First-principles data

Calculations on tetragonal intermetallic TiW2Ir9 [P4/mmm] with r2SCAN meta-GGA yield a Ti 3d PDOS at E_F (states/eV/Ti atom) of 0.33, a W 5d PDOS at E_F (states/eV/W atom) of 0.45 and an Ir 5d PDOS at E_F (states/eV/Ir atom) of 0.34.

Calculations on orthorhombic copper telluride CuTe2 [Pnnm] with r²SCAN+rVV10 yield a Cu 3d PDOS at E_F (states/eV/Cu atom) of 0.29, a Te 5s PDOS at E_F (states/eV/Te atom) of 0.012 and a Te 5p PDOS at E_F (states/eV/Te atom) of 0.56.

With r²SCAN+rVV10, we obtain for KAg2BiCl6 [R3] a potassium 3p occupation number per atom of 6.0, an occupied K 3p band centre relative to the VBM of -12.62 eV, a silver 4d occupation number per atom of 9.9, an occupied Ag 4d band centre relative to the VBM of -1.91 eV, a bismuth 6s occupation number per atom of 2.0 and an occupied Bi 6s band centre relative to the VBM of -9.93 eV.

Calculations on MoCrAs2 [Pmc21] with r2SCAN meta-GGA yield a molybdenum site moment of -0.59 μB and a chromium site moment of 2.75 μB.

Calculations on monoclinic PtGeO4 [C2/m] with HSE06 hybrid DFT yield a calculated smallest direct gap of 3.69 eV, a calculated band gap with SOC of 3.60 eV and a calculated minimum direct band gap with spin-orbit coupling of 3.71 eV.

With HSE06 hybrid DFT, we obtain for monoclinic strontium aluminum silicide Sr2Al2Si3 [C2/m] a calculated band gap of 0.00 eV.

With r2SCAN meta-GGA, we obtain for double perovskite Sr2YbSbO6 an antimony 5p occupation number per atom of 1.1, an occupied Sb 5p band centre relative to the VBM of -4.71 eV, an oxygen 2p occupation number per atom of 5.1 and an occupied O 2p band centre relative to the VBM of -2.33 eV.

Calculations on monoclinic NaZn(SO4)F [C2/c] with r2SCAN meta-GGA yield an elastic stiffness C44 of 18.2 GPa, an elastic stiffness C55 of 37.0 GPa, an elastic stiffness C66 of 26.2 GPa, an elastic stiffness C15 of 9.0 GPa, an elastic stiffness C25 of -1.3 GPa and an elastic stiffness C35 of -8.2 GPa.